Q: What does r2SCAN+rVV10 give for Zn₂P₂Se₆ in P3̄1m, no. 162?
A: The magnetization M is 0.00 μB per atom.

Q: What does r2SCAN+rVV10 give for CsAlS2 in C2/c?
A: The ρ is 3.09 g/cm^3, the decomposition energy ΔE_d (compound minus competing phases) is -75 meV atom⁻¹ and the energy of cohesion is 4.23 eV atom⁻¹.

Q: What does r2SCAN+D3 give for BaAlSiH in P3̄m1, no. 164?
A: The magnetization M is 0.00 μB per atom.

Task: estimate the r2SCAN+rVV10, from the optical spectrum result for BaIrIn2 in Cmcm.
Answer: conduction-electron plasma energy 3.67 eV

Task: estimate the DFT (r2SCAN) result for LiLuC in P6̄2m, no. 189.
Answer: magnetization M 0.00 μB per atom

Task: estimate the DFT (r2SCAN) result for ScPd₃H in Pm3̄m, no. 221.
Answer: r2SCAN resistivity of a square wire of width 8 nm at 300 K 63.7 μΩ·cm

Task: estimate the DFT (PBEsol) result for Sc₄Zr₄Pt₇Cu in P4̄3m, no. 215.
Answer: calculated energy band gap 0.00 eV

Task: estimate the a calculation of effective masses (r2SCAN on HSE06's structure, without spin-orbit coupling) result for K₂O₂ in Cmce, no. 64.
Answer: hole effective mass in the lightest direction 6.25 m0, largest principal effective mass of holes 11.62 m0, energy separation to the next band at the valence band maximum 0.03 eV, minimum CB to CB+1 separation ΔE_min around the CBM 1.06 eV and closest approach in energy of the top valence band to the next lower band around the VBM 0.00 eV

Q: What does DFT (r2SCAN) give for KTaO2(OH)2 in P31m?
A: The cell volume per atom is 11.7 Å^3/atom.

Task: estimate the r2SCAN+rVV10 result for Ti₅MoAu₂ in P4̄m2, no. 115.
Answer: α_sol (flat surface) 35 %, −ε′/ε″ (633 nm) 0.33, reflectance R at λ = 633 nm 65 %, light transmittance τ_v of a layer of thickness 10 nm under daylight illumination 19 %, polarization contrast in reflectance at 633 nm 4 points and average interband ε_2 from 800 to 2500 nm 58.8

As measured, CsAu (Pm-3m) has an optical gap of 2.6 eV (CsCl type, 298 K).
Q: What does evGW0 give for CsAu in Pm3̄m, no. 221?
A: The calculated energy band gap is 2.34 eV.

As measured, KH (B1, Fm-3m) has a density of 1.43 g/cm³.
Task: estimate the rev-vdW-DF2 result for CsCl-type KH in Pm3̄m, no. 221.
Answer: ρ 1.77 g/cm^3 and decomposition energy ΔE_d (compound minus competing phases) 64 meV atom⁻¹